DFT results

Rb2Cu2ScS4 (No. 12) by DFT-r2SCAN -> mean Bader basin volume (Rb) 25.9 Å³, mean Bader basin volume (Cu) 12.5 Å³, mean Bader basin volume (Sc) 10.2 Å³, mean Bader basin volume (S) 27.7 Å³
Ca4SnP (No. 123) by DFT-r2SCAN -> mean Bader basin volume (Ca) 17.1 Å³, mean Bader basin volume (Sn) 66.8 Å³, mean Bader basin volume (P) 49.7 Å³
SrBeHf2N4 (No. 63) by DFT-r2SCAN -> distance to the next valence band 0.00 eV
C10H15N9Zn (P-1) by r²SCAN+rVV10 -> hole mass (at 13° from [1−10]) 9.4 m_e, hole mass (at 7° from [111]) 19 m_e, hole mass (at 7° from [11−1]) 30 m_e
Pd3InSb2 (No. 63) by DFT-r2SCAN (remark: metallic, and in good metals electrons carry most of the heat) -> bulk over shear modulus 3.64, longitudinal sound speed 4.13 km/s, transverse sound speed 1.85 km/s, mean sound speed 2.09 km/s, Debye temperature 228 K, minimum lattice thermal conductivity 0.59 W/(m K)
La2ScPd4Sb3 (P-4m2) by DFT-r2SCAN -> field gradient Vzz (La) -5.38 ×10²¹ V/m², field gradient's asymmetry (La) 0.96, quadrupole coupling size (La) 26.8 MHz, highest NQR line (La) 5.18 MHz, field gradient Vzz (Sc) 1.61 ×10²¹ V/m², field gradient's asymmetry (Sc) 0.00
La3Ni2PdSn3 (No. 189) by DFT-r2SCAN -> bulk modulus 85 GPa
Au3Ga2Bi (No. 59) by DFT-r2SCAN (remark: metallic, and in good metals electrons carry most of the heat) -> bulk over shear modulus 3.32, longitudinal sound speed 3.06 km/s, transverse sound speed 1.42 km/s, mean sound speed 1.60 km/s, Debye temperature 173 K, minimum lattice thermal conductivity 0.43 W/(m K)
chalcopyrite CdGeAs2 by r²SCAN+SOC -> valence spin splitting 4 meV, valence spin splitting coefficient α 0.33 eV Å, conduction spin splitting 0.00 meV, conduction spin splitting coefficient α 0.08 eV Å
Zr2Pt (No. 140) by DFT-r2SCAN -> permittivity at 633 nm (ε1) -4.0, permittivity at 633 nm (ε2) 20
La2AuAl7 (No. 115) by DFT-r2SCAN -> interband ε2 (0.5 eV) 79, interband ε2 (0.75 eV) 58, interband ε2 (1 eV) 44, interband ε2 (1.25 eV) 40, interband ε2 (1.5 eV) 36, interband ε2 (2 eV) 30
PtBr3 (No. 148) by r²SCAN+rVV10 -> elastic constant (C11) 38.7 GPa, elastic constant (C12) 12.6 GPa, elastic constant (C13) 16.4 GPa, elastic constant (C33) 49.3 GPa, elastic constant (C44) 16.2 GPa, elastic constant (C14) -0.1 GPa
MgCoCl4 (No. 10) by r²SCAN+U+rVV10 shifted to the HSE06 gap -> onset of direct absorption at 1 per μm 4.56 eV, calculated onset above band gap 0.22 eV, onset of direct absorption at 10 per μm 5.34 eV, direct absorption at 589 nm 0.00 per μm, efficiency of an ideal solar cell 0.5 μm thick by direct absorption 0.0 %
ScCu2Al2 (I4/mmm) by DFT-r2SCAN -> unscreened plasma energy of free electrons 6.31 eV, least unscreened plasma energy over polarisations 5.95 eV, lowest plasmon 14.19 eV, plasmonic quality −ε1/ε2 at 633 nm 0.23, sunlight absorbed by an opaque piece 35 %, daylight through a 10 nm film 29 %
Cu3RhO6 (No. 146) by DFT-r2SCAN -> other spins edge below the valence band top 0.05 eV, other spins edge above the conduction band bottom 0.20 eV
FeRh2Ir (No. 119) by DFT-r2SCAN -> states at Fermi level with spin-orbit coupling 0.72 per eV per atom, cohesive energy with spin-orbit coupling 5.48 eV/atom
YPdSi2 (No. 63) by DFT-r2SCAN -> permittivity at 633 nm (ε1) -0.05, permittivity at 633 nm (ε2) 16
BaCuFeF7 (Cc) by r²SCAN+U -> mean Bader basin volume (Ba) 23.4 Å³, mean Bader basin volume (Cu) 9.0 Å³, mean Bader basin volume (Fe) 7.2 Å³, mean Bader basin volume (F) 13.2 Å³
In2Al4O9 (P-3c1) by DFT-r2SCAN -> electrons per atom (filled shells, O 2p) 5.1, band centre from the valence band top (filled shells, O 2p) -2.38 eV
Li3V2O2(PO4)2 (No. 2) by r²SCAN+U -> nearest neighbours (P–O) 1.53 Å, nearest neighbours (V–O) 1.80 Å, nearest neighbours (Li–O) 1.97 Å
Cs2TlTiBr6 (No. 2) by r²SCAN+U+rVV10 -> formation energy -1.61 eV per atom
MgMnPt2 (No. 123) by DFT-r2SCAN -> interband ε2 (0.5 eV) 51, interband ε2 (0.75 eV) 52, interband ε2 (1 eV) 43, interband ε2 (1.25 eV) 28, interband ε2 (1.5 eV) 22, interband ε2 (2 eV) 16
AcCoTcO6 (No. 149) by DFT-HSE06 -> calculated least direct gap 1.92 eV
La3YCu4 (No. 123) by DFT-r2SCAN -> width of hyperbolic range 0.00 eV, mean interband ε2 from 800 to 2500 nm 25
Ag3Zn2 (Fdd2) by DFT-r2SCAN -> plasma frequency 6.92 eV, rms Fermi velocity 11.5 ×10⁵ m/s, resistivity times mean free path 12.4 ×10⁻¹⁶ Ω m², lowest plasma frequency 6.55 eV, highest plasma frequency 7.20 eV, resistivity times mean free path along best axis 11.8 ×10⁻¹⁶ Ω m²
Ce2Si7 (No. 65) by DFT-r2SCAN -> mean Bader basin volume (Ce) 18.9 Å³, mean Bader basin volume (Si) 16.8 Å³
KCl2F8 (No. 97) by DFT-r2SCAN -> net magnetic moment 0.09 μB per atom
RbK2NaI4 (No. 10) by r²SCAN+rVV10 -> calculated band gap 4.33 eV
Ti3GaC (No. 47) by DFT-r2SCAN -> colour CIELAB (L*) 76, colour CIELAB (a*) 1, colour CIELAB (b*) 2, colour CIELAB (C*) 3
La3Ru4Ge4 (No. 217) by DFT-r2SCAN -> interband ε2 (3 eV) 19, interband ε2 (5 eV) 10
Rb2Ag(SCN)3 (P21/c) by DFT-r2SCAN -> field gradient Vzz (Ag) -5.17 ×10²¹ V/m², field gradient's asymmetry (Ag) 0.93
NbNiRuZn (No. 216) by DFT-r2SCAN -> interband ε2 (3 eV) 24, interband ε2 (5 eV) 8.2